First-principles data

Task: estimate the HSEsol result for S substituting for O in a sheet of NiO2 (1 in 24) (remark: doubtful).
Answer: ionization potential 9.12 eV

Task: estimate the HISS+SOC result for the (001) surface of Bi3GaO6 [P21/c] (4.1 Å film) (remark: doubtful: the cell's symmetry or starting geometry may have kept it from a lower structure).
Answer: ionization potential 5.75 eV

Q: What does HSE12s give for the (110) surface of Li2CaI4 [C2/m] (13.0 Å film)?
A: The ionization potential is 7.22 eV.

Q: What does GAM give for the (010) facet of K$_2$BaCd$_2$Te$_4$ [C2/m] (d$_{slab}$ = 9.2 Å)?
A: The ionization potential is 3.74 eV.

Q: What does PBEsol+D3 give for the (100) facet of ordered Cd$_{0.5}$Zn$_{0.5}$S$_{0.5}$Se$_{0.5}$ [Pmn2$_1$] (d$_{slab}$ = 14.2 Å)?
A: The ionization potential is 5.78 eV.

Task: estimate the HSE06 result for the (100) surface of SnGeTe2 [Fdd2] (19.4 Å film).
Answer: ionization potential 4.68 eV

Task: estimate the HISS+SOC result for the (11-20) surface of MgAuP [P3m1] (10.3 Å film) (remark: doubtful: this k-mesh is coarse for a metal).
Answer: ionization potential 5.26 eV

Task: estimate the HISS result for the (100) facet of Li$_2$EuGeS$_4$ [I-42m] (d$_{slab}$ = 9.7 Å).
Answer: ionization potential 6.52 eV

Q: What does HSE06 give for the (010) surface of SrI2 [Pbca] (7.6 Å film)?
A: The ionization potential is 7.06 eV.

Task: estimate the LDA result for an isolated sheet of magnesium telluride [R-3m] (layer count 4).
Answer: ionization potential 5.76 eV

Q: What does WC give for the (010) facet of ordered Cd$_{0.2}$Zn$_{0.8}$S$_{0.4}$Te$_{0.6}$ [Cm] (d$_{slab}$ = 6.2 Å)?
A: The ionization potential is 5.53 eV.

Task: estimate the r²SCAN+D3(BJ) result for a sheet of Hf2SnS6 [P-31m] (1 layer).
Answer: ionization potential 6.94 eV

Q: What does HISS give for the (110) facet of ZrMoO$_4$ [I4$_1$/amd] (d$_{slab}$ = 3.5 Å)?
A: The ionization potential is 5.15 eV.

Task: estimate the PBEsol result for the (001) facet of ordered Ga$_{0.2}$Al$_{0.8}$N [Immm] (d$_{slab}$ = 7.2 Å).
Answer: ionization potential 4.50 eV

Task: estimate the HSE06 result for the (11-20) facet of K$_2$Na$_2$HgAs$_2$ [R-3m] (d$_{slab}$ = 8.0 Å).
Answer: ionization potential 3.39 eV

Task: estimate the PBEsol result for the (11-20) facet of BaPtTeO$_6$ [P312] (d$_{slab}$ = 7.9 Å) (remark: doubtful: the cells may differ in a second way, such as a distortion that only some of them made, so their differences needn't come from the stated change).
Answer: ionization potential 5.64 eV

Task: estimate the PBEsol result for the (100) facet of SrTiNiAs$_2$ [I-4m2] (d$_{slab}$ = 3.9 Å).
Answer: ionization potential 3.86 eV

Task: estimate the LDA result for a (110)-oriented film of ordered Mg$_{0.5}$Zn$_{0.5}$Te (approximately 11 Å thick).
Answer: ionization potential 5.66 eV

Q: What does r2SCAN give for the (11-20) facet of BaSrPt [P3m1] (d$_{slab}$ = 4.4 Å)?
A: The ionization potential is 2.37 eV.

Q: What does PBEsol give for a neutral $\mathrm{V_{Te}}$ center in a sheet of ordered In$_{0.5}$Ga$_{0.5}$S$_{0.5}$Te$_{0.5}$ (36-atom simulation cell) (remark: doubtful)?
A: The ionization potential is 5.90 eV.

Q: What does rev-vdW-DF2 give for the (010) facet of strontium arsenide [Immm] (d$_{slab}$ = 11.9 Å)?
A: The ionization potential is 3.15 eV.

Task: estimate the PBEsol result for the (100) facet of Mg$_3$SnSe$_4$ [I-42m] (d$_{slab}$ = 6.1 Å).
Answer: ionization potential 5.23 eV

Task: estimate the PBEsol result for the (11-20) facet of ordered CdS$_{0.5}$Se$_{0.5}$ [P3m1] (d$_{slab}$ = 8.4 Å).
Answer: ionization potential 5.97 eV

Task: estimate the r2SCAN result for the (001) facet of barite (barium sulfate) (d$_{slab}$ = 10.7 Å).
Answer: ionization potential 6.92 eV